Calculated properties

Crystal, Symmetry, Case, Method, Displacement d_max of the most displaced host atom [Å]
NbW3Al2N6, P1, "neutral C interstitial, 36-atom cell", r2SCAN meta-GGA, 0.657